Simulation summary

Compound	System	Method	Remark	Height gained by the departing fragment at t = 147.75 fs [Å]	Height gained by the departing fragment at t = 201.37 fs [Å]	Height gained by the departing fragment at t = 270 fs [Å]
hydroxylated monoclinic HfO2(-111), with 2.3 terminal OH and 2.3 bridging OH per nm², then modified (OH replaced by F: 4.6 per nm²)	recoil ejection of HfF from the surface, kick along the outward normal to the group HfF as a whole with ligands that it shared with its neighbours, which has 5 Hf-O, 1 Hf-F and 1 F-Hf bonds to the surface and whose Hf lies 1.19 Å below the highest atom, 1.31 nm² cell at 0 K, one trajectory after a recoil of 19.54 eV, the departing fragment being the kicked atoms with any ligands that hung on them, less any that have broken away	r2SCAN molecular dynamics	may be off, as the trajectory didn't conserve energy well	3.50	4.02	4.50